Calculated properties

BaScSiF [P4/nmm] by PET-MAD-S 1.6 (machine-learned potential) => incompressibility 46 GPa
tetragonal Y5NiTe4 [I4/m] by MACE-MPA-0 (machine-learned potential) => C44 21.53 GPa, ν (Hill average) 0.273, longitudinal sound velocity v_l (polycrystalline) 4.002 km s⁻¹, S-wave velocity of the polycrystalline material 2.238 km s⁻¹, Θ_D (elastic) 243.1 K
tetragonal Sr4Sn3O10 [I4/mmm] by TPSS (remark: doubtful: it includes the strain energy of another functional's geometry) => formation energy per atom -2.4 eV per atom
CI4 [C2/c] by B3LYP => calculated smallest direct gap 2.461 eV
B2Br3I3 [P-6], at 3 GPa by DFT-LDA => cell volume per atom 27 Å^3/atom
hexagonal HfMnC [P-62m] by HSE06 hybrid DFT (remark: doubtful: it includes the strain energy of another functional's geometry) => formation energy per atom 0.1 eV per atom
tetragonal Ag2CuSn2 [I4/mmm] by r2SCAN meta-GGA => formation energy per atom 0.2 eV per atom
rhombohedral TaHf2C2 [R-3m] by MACE-MPA-0 (machine-learned potential) => formation energy per atom -0.7 eV per atom
trigonal La2AsBr2 [P-3m1] by SG4 (remark: doubtful: it includes the strain energy of another functional's geometry) => formation energy per atom -1.8 eV per atom
orthorhombic CeNi [Cmcm], +0.5% strain applied along the [010] axis by PBEsol+SOC => calculated energy gap 0.0 eV; vs expt.: unstrained CeNi (Cmcm): band gap = 0 eV (a metal, no gap)
orthorhombic MnZnF4 [Pnc2] by SOGGA11 (remark: not the ground state; doubtful: it includes the strain energy of another functional's geometry) => formation energy per atom -2.0 eV per atom
rhombohedral CsNa2P [R-3m] by PET-OMat-S (machine-learned potential) => incompressibility 13 GPa
monoclinic Al2SeSCl2 [Pm], -2.4% strain applied along the [010] axis by G0W0+BSE => ground-state direct-exciton binding energy 0.502 eV, reflectance (589 nm) 11.32 %, refractive index at 589 nm 2.014
orthorhombic TaPt2Pd [Pmmn], biaxial ε_∥ = -1.6%, (001) plane by PBEsol+DMFT => long-time d-shell moment in the paramagnet (maximum over sites) 0.000 μ_B, max. instantaneous d moment 0.790 μ_B, mass enhancement m*/m 1.010
Mg4CuGa [I422], at 2 GPa by DFT (PBEsol) => cell volume per atom 18 Å^3/atom
rhombohedral IrCo2PdGa4 [R-3m] by DFT (PBEsol) => lowest Γ-point phonon frequency excluding acoustic modes (imaginary reported as negative) 64.65 cm-1
tetragonal ScTi3P2 [I4mm] by r2SCAN+SOC => cell volume per atom 16 Å^3/atom
tetragonal TiRh4Zn2Ge [P4/mmm], biaxial ε_∥ = +2%, (001) plane by PET-MAD-S 1.6 (machine-learned potential) => cell volume per atom 14 Å^3/atom
cubic SrTiIrAl [F-43m] by HSE06 hybrid DFT => calculated energy gap 1.0 eV
orthorhombic ScGa2AlN4 [Pmm2] by r2SCAN+rVV10 (remark: doubtful) => hole eff. mass (directional harmonic avg.) 1.351 mₑ
AlB2-type HfB2, under uniaxial strain of +3% in the [0001] direction, other dimensions fixed by r2SCAN meta-GGA => average distance from each atom to its closest neighbor 2.055 Å, shortest B–neighbor distance in the first coordination shell 1.809 Å, maximum distance from B to its first-shell neighbors 1.809 Å
monoclinic ordered GaSe0.25S0.75 [C2/m], C2/m ordered phase, 44% dissimilar pairs by rev-vdW-DF2 => calculated energy gap 1.1 eV
cubic DyAgCu4 [F-43m] by r2SCAN meta-GGA => density of states N(E) averaged over approximately E_F ± 0.2 eV 1.399 states/eV per atom, electron spin polarization in an energy window around E_F -58.96 %, maximum local spin moment 4.754 μ_B
orthorhombic MnGa2PO8 [Cmmm] by r2SCAN meta-GGA => formation energy per atom -1.9 eV per atom